Computed values

## CaPtOF2 [Pmm2]
r2SCAN meta-GGA results
volume per atom: 13.4 Å3/atom

## Mg2CoH7 [Fm-3m]
r2SCAN meta-GGA results
calculated density: 2.91 g cm⁻³
decomposition energy ΔE_d (compound minus competing phases): 154 meV/atom
cohesive energy of the solid: 2.55 eV per atom

## B3O3N [P6_3/mmc]
r2SCAN meta-GGA results
enthalpy of formation: -2.13 eV per atom

## ZrMnGe [Pnma]
r2SCAN meta-GGA results
E(lowest collinear) − E(spin spiral): 0.0 meV per magnetic atom
spin-spiral twist rate q: 0 ° per nm
deviation from collinearity of the nearest mutually rotated spins in the spin spiral: 0.00 deg
fraction of the spin-twist energy cost canceled by competing exchange interactions: 20 %

## CaVO3F [Pnma]
r2SCAN meta-GGA results
calculated density: 3.62 g cm⁻³
decomposition energy ΔE_d (compound minus competing phases): -3 meV/atom
cohesive energy of the solid: 5.87 eV per atom

## ScTa2CoOs4B2 [P4/mbm]
r2SCAN meta-GGA results
volume per atom: 13.1 Å3/atom

## KBaMnFeVO5(PO4) [C2/m]
r2SCAN+U results
volume per atom: 15.4 Å3/atom

## V8WGe [I41/a]
r2SCAN meta-GGA results
volume per atom: 13.6 Å3/atom

## BaCaSn2Sb4 [Cmme]
r2SCAN meta-GGA results
calculated density: 5.87 g cm⁻³
decomposition energy ΔE_d (compound minus competing phases): 57 meV/atom
cohesive energy of the solid: 3.17 eV per atom
D(E_F): 0.14 per eV per atom

## Sc2ZrTaN5 [C2/m]
r2SCAN meta-GGA results
enthalpy of formation: -1.78 eV per atom

## cinnabar-type mercury selenide
r2SCAN+rVV10 results
net magnetization: 0.00 Bohr magnetons per atom

## Na2CoAlO4 [Imma]
r2SCAN meta-GGA results
compression modulus: 170 GPa

## Rb2TiSe2S [P-1]
r2SCAN+rVV10 results
net magnetization: 0.00 Bohr magnetons per atom

## Nd3Tb3CrSbTe [P-6], double counting: fixed, bands: r2scan, kelvin: 600
r2SCAN+DMFT at 600 K with a fixed double counting results
remark: 4f levels left out
proportion of states on the magnetic ions at the poorer edge of the DMFT band gap, defined as 0 if the gap is absent or set by a broad band: 0.00 %

## Fe7AlN2 [Fm-3m]
r2SCAN meta-GGA results
largest atomic magnetic moment: 3.19 μB
J_s: 1.85 T
absolute DOS spin polarization at E_F: 69 %
energy advantage of parallel spin alignment over the best alternative arrangement: 35 meV per magnetic atom

## Na4WSe4S [P2_1]
r2SCAN meta-GGA results
enthalpy of formation: -0.96 eV per atom